Calculated properties

compound & symmetry & case & method & remark & result & experiment \\
\hline
MoWAu$_8$ & Cmmm & - & HSE03 & - & calculated band gap E$_g$ 0.00 eV & - \\
Mn$_5$SbTe$_2$ & I4/mmm & - & rVV10+SOC & - & N(E) within ~0.2 eV of E$_F$ 0.490 states/eV per atom; largest on-site spin moment 2.248 μ_B; largest single-atom μ$_{orb}$ (magnitude) 0.032 μ_B & - \\
Zn$_5$S$_2$SeTe$_2$ & Cm & -2% (001) biaxial strain & GW (G0W0@r2SCAN) & - & calculated E$_g$^dir 2.237 eV & - \\
BaYCuSe$_3$ & Cmcm & - & PET-OMat-S (machine-learned potential) & - & V/N 26.3 Å3/atom & - \\
Y$_4$In$_2$O$_9$ & Cm & - & DFT (PBEsol) & - & V/N 13.1 Å3/atom & - \\
HfAlC2 & P4/mmm & +1.2% uniaxial strain along [001] & vdW-DF-cx & - & V/N 11.4 Å3/atom & - \\
L12 TaCo$_3$ & - & +1.6% (111) biaxial strain & r2SCAN meta-GGA & without LO-TO splitting & ω$_{max}$(Γ) 274 1/cm & - \\
Au$_2$Br$_3$Cl & Pm & under 4 GPa pressure & HSE06+D3(BJ) & doubtful: the run may have ended in a false, metastable or unconverged electronic or spin state & N(E) within ~0.2 eV of E$_F$ 0.422 states/eV per atom & - \\
ErZnAsO & R$\bar{3}$m & - & r2SCAN meta-GGA & - & N(E) within ~0.2 eV of E$_F$ 1.052 states/eV per atom; spin polarisation in the vicinity of the Fermi level -94.72 %; largest on-site spin moment 2.853 μ_B & - \\
V4InGeN2 & P-6m2 & - & optB86b-vdW & - & V/N 12.3 Å3/atom & - \\
TiWRuC & P-6m2 & - & DFT-LDA & - & enthalpy of formation -0.39 eV atom⁻¹ & - \\
K$_2$BaSrSb$_2$ & P$\bar{4}$m2 & - & r2SCAN meta-GGA & - & frequency of the lowest Γ-point optical mode (negative values denote imaginary frequencies) 65.02 1/cm; average electronic part of the relative permittivity 5.487; orientationally averaged refractive index in the long-wavelength limit 2.342 & - \\
YAlGe & P2$_1$/m & - & HSE06 hybrid DFT & - & N(E) within ~0.4 eV of E$_F$ 0.247 states/eV per atom; frequency of the highest optical mode at Γ in the computed cell 309.5 1/cm & - \\
In$_3$RhGa$_2$ & Immm & - & DFT (PBEsol) & without LO-TO splitting & ω$_{max}$(Γ) 196 1/cm & - \\
As$_2$SSe$_2$ & R$\bar{3}$m & +3% (0001) biaxial strain & HSE06+D3(BJ) & - & calculated E$_g$^dir 0.438 eV; strain-induced change in total energy 16.75 meV/atom; avg. in-plane stress (+ = tension) 4.207 GPa & - \\
Cd4PbS4Se & R3m & - & r2SCAN meta-GGA & - & enthalpy of formation -0.72 eV atom⁻¹ & - \\
MgGa$_2$HfO$_6$ & R3 & - & DD-r2SCANH & - & calculated band gap E$_g$ 6.69 eV & - \\
TiSn & P6$_3$/mmc & - & rVV10 & - & frequency of the lowest Γ-point optical mode (negative values denote imaginary frequencies) 114.7 1/cm & - \\
Cs$_2$RbKF$_4$ & P2/m & - & r2SCAN meta-GGA & - & enthalpy of formation -2.86 eV atom⁻¹ & - \\
MgSc$_2$B$_6$ & P6/mmm & - & HSE06 hybrid DFT & - & c$_{33}$ 401.1 GPa; c$_{44}$ 153.5 GPa; Poisson's ratio (Hill) 0.116; polycrystalline P-wave velocity 11.45 km/s; transverse sound velocity v$_t$ of the polycrystalline aggregate 7.544 km/s; Debye temperature from elastic wave velocities 1148 K & - \\
Nb$_{10}$CoRh & C2/m & +3% (100) biaxial strain & DFT (PBEsol) & - & lattice constant a 8.808 Å; lattice parameter b 6.671 Å; cell length c 7.323 Å; crystallographic density D$_x$ 8.891 g/cc; average nearest-neighbour interatomic distance 2.753 Å; shortest Co–neighbor distance in the first coordination shell 2.762 Å & - \\
Ti$_6$Ga$_2$N & P$\bar{3}$m1 & - & r2SCAN+D3(BJ)-ATM & - & V/N 14.6 Å3/atom & - \\
SrCoO$_6$I & P312 & - & HSE06 hybrid DFT & - & lattice constant a 4.999 Å; cell length c 5.456 Å; crystallographic density D$_x$ 5.196 g/cc; average nearest-neighbour interatomic distance 1.950 Å & - \\
Zn2HgSe3 & I212121 & - & HISS & - & calculated band gap E$_g$ 0.84 eV & - \\
Mg$_2$CdZnO$_4$ & I$\bar{4}$2m & +2.4% (001) biaxial strain & r2SCAN meta-GGA & - & lattice strain perpendicular to the (001) planes -4.115 % & - \\
zincblende cadmium selenide & F$\bar{4}$3m & uniaxially strained by +1.5% along [110] & HSE06 hybrid DFT & - & calculated E$_g$^dir 1.429 eV; strain-induced change in total energy 0.891 meV/atom; tension-positive uniaxial stress 0.691 GPa & unstrained CdSe (sphalerite, F-43m): band gap 1.7 eV (300 K, direct) \\
Al2AuZn3 & R-3m & on the lattice of Mg2AuZn3 & DFT (PBEsol) & - & N(E) within ~0.2 eV of E$_F$ 0.359 states/eV per atom; polarization-averaged intraband plasma energy 9.021 eV; free-carrier plasma energy in the ab plane 8.523 eV; c-axis unscreened plasma energy 9.942 eV; bulk resistivity × MFP, directional mean 7.611 10⁻¹⁶ Ω m²; (ρλ)_ab 8.586 10⁻¹⁶ Ω m² & - \\
ZnGa$_2$SiAs$_4$ & I$\bar{4}$2m & -1% (100) biaxial strain & HSE06 hybrid DFT & - & calculated E$_g$^dir 1.671 eV; strain-induced change in total energy 1.785 meV/atom; avg. in-plane stress (+ = tension) -1.299 GPa & - \\
InGaSTe$_2$ & Cc & -0.5% (001) biaxial strain & evGW@r2SCAN & - & calculated band gap E$_g$ 2.57 eV & - \\
KHBr2 & R-3m & -3.6% uniaxial strain along [1-100], other dimensions held & PET-OMat-S (machine-learned potential) & - & frequency of the lowest Γ-point optical mode (negative values denote imaginary frequencies) 53.73 1/cm & - \\
Ba4CaSe5 & R-3m & +3.38% shear strain between [0001] and [1-100] & DFT (PBEsol) & without LO-TO splitting & ω$_{max}$(Γ) 216 1/cm & - \\
BaCdCu$_2$Zn & F222 & - & DFT-LDA & - & calculated band gap E$_g$ 0.00 eV & - \\